At the DFT (r2SCAN) level, HfTiMn2 (space group Fm-3m) shows an interband part of Im ε(ω) at a photon energy of 0.5 eV of 52, an interband part of Im ε(ω) at a photon energy of 0.75 eV of 25, an interband part of Im ε(ω) at a photon energy of 1 eV of 17, an interband part of Im ε(ω) at a photon energy of 1.25 eV of 11, an interband part of Im ε(ω) at a photon energy of 1.5 eV of 6.6 and an interband part of Im ε(ω) at a photon energy of 2 eV of 7.7.